Sulfur replacing oxygen next to sulfur replacing oxygen (S_O–S_O) in beta-gallia in C2/m, no. 12 (charge +1, spin 1/2, on the O site with 3 Ga at a mean 1.91 Å and the O site with 3 Ga at a mean 1.91 Å, about Ci symmetry, nucleus: Ga with 4 O at 1.83 to 1.86 Å, 4.77 Å from the atom with the most spin, mean of 2 alike) was studied in HSE06 (remark: this charge is never the stable one), where its local spin population from Voronoi analysis equals 0.002 electrons, its spin-up minus spin-down s occupation in the atom's PAW sphere equals 0.001 electrons, its atomic p spin population ρp (PAW sphere) equals 0.001 electrons and its d contribution to the site's PAW-sphere spin magnetisation equals 0.001 electrons.
Copper in an interstitial position next to magnesium replacing aluminum (Cu_i–Mg_Al) in alpha-aluminium oxide in R-3c, no. 167 (charge +1, spin 1/2, about C1 symmetry, nucleus: Cu with 6 O at 1.94 to 2.09 Å, 1 Mg at 2.20 Å and 1 Al at 2.26 Å, part of the defect and with the most spin) was studied in PBEsol on HSE06 geometries, where its local spin population from Voronoi analysis equals 0.568 electrons.
Within DD-PBE0 on HSE06 geometries, fluorine in an interstitial position next to phosphorus replacing silicon (F_i–P_Si) in 4H-carborundum in P63mc, no. 186 (4H polytype, charge +1, spin 1/2, on the quasi-cubic site of Si, about C1 symmetry, nucleus: Si with 4 C at 1.87 to 1.89 Å, 4.39 Å from the atom with the most spin) (remark: this charge is never the stable one) is found to have a local spin population from Voronoi analysis of 0.015 electrons.
Within HSE06, vanadium replacing silicon in β-trisilicon tetranitride (charge 0, spin 1/2, about Cs symmetry, nucleus: V with 4 N at 1.84 to 1.87 Å, part of the defect and with the most spin) is found to have a local spin population from Voronoi analysis of 0.975 electrons, a spin-up minus spin-down s occupation in the atom's PAW sphere of 0.008 electrons, an atomic p spin population ρp (PAW sphere) of 0.006 electrons and a d contribution to the site's PAW-sphere spin magnetisation of 0.961 electrons.
Within PBEsol on HSE06 geometries, Ge on La's site next to interstitial O in hexagonal La2O3 in P-3m1 (charge +2, spin 1/2, about C1 symmetry, nucleus: La with 8 O at 2.31 to 3.20 Å, 2.58 Å from the atom with the most spin) is found to have a local spin population from Voronoi analysis of -0.002 electrons.
Copper in an interstitial position next to tin replacing hafnium (Cu_i–Sn_Hf) in m-hafnium dioxide (charge 0, spin 1/2, about C1 symmetry, nucleus: Cu with 3 O at 1.97 to 2.03 Å, 1 Sn at 2.45 Å and 2 Hf at 2.75 Å, part of the defect, 2.45 Å from the atom with the most spin) was studied in r2SCAN on HSE06 geometries (remark: this charge is never the stable one), where its local spin population from Voronoi analysis equals 0.102 electrons.
Beryllium in an interstitial position (Be_i) in elemental silicon (charge +1, spin 1/2, about D3d symmetry, nucleus: Si with 4 Si at 2.35 to 2.36 Å, 5.92 Å from the atom with the most spin, mean of 2 alike) was studied in PBEsol on HSE06 geometries, where its local spin population from Voronoi analysis equals 0.008 electrons.
Mg on Hf's site next to W on Hf's site in HfZrO4 in Pc (polar orthorhombic phase, Hf and Zr in alternate (001) planes, charge +1, spin 1/2, about C1 symmetry, nucleus: Hf with 7 O at 2.02 to 2.28 Å, 2.28 Å from the atom with the most spin) was studied in PBEsol on HSE06 geometries, where its local spin population from Voronoi analysis equals -0.010 electrons.
Within r2SCAN on HSE06 geometries, niobium replacing zirconium next to gallium replacing zirconium (Nb_Zr–Ga_Zr) in monoclinic zirconium oxide (charge -1, spin 1/2, about C1 symmetry, nucleus: Ga with 5 O at 1.93 to 2.09 Å, part of the defect, 3.15 Å from the atom with the most spin) is found to have a local spin population from Voronoi analysis of 0.007 electrons.
A vacant oxygen site next to titanium replacing hafnium (Va_O–Ti_Hf) in hafnon (hafnium(IV) silicate) (charge +1, spin 1/2, about Cs symmetry, nucleus: Hf with 8 O at 2.11 to 2.27 Å, 3.62 Å from the atom with the most spin) was studied in r2SCAN on HSE06 geometries, where its local spin population from Voronoi analysis equals 0.003 electrons.
Magnesium replacing gallium next to magnesium replacing gallium (Mg_Ga–Mg_Ga) in gallium monophosphide (charge -1, spin 1/2, about C2v symmetry, nucleus: Ga with 4 P at 2.31 to 2.37 Å, 2.31 Å from the atom with the most spin, mean of 2 alike) was studied in r2SCAN on HSE06 geometries (remark: probably depends on the cell's size), where its local spin population from Voronoi analysis equals -0.001 electrons.
Within PBEsol on HSE06 geometries, P on In's site in zinc-blende InP in F-43m (charge +1, spin 1/2, about C3v symmetry, nucleus: In with 4 P at 2.56 to 2.57 Å, 10.51 Å from the atom with the most spin, mean of 3 alike) (remark: its structure isn't quite that of the measured centre) is found to have a local spin population from Voronoi analysis of 0.004 electrons.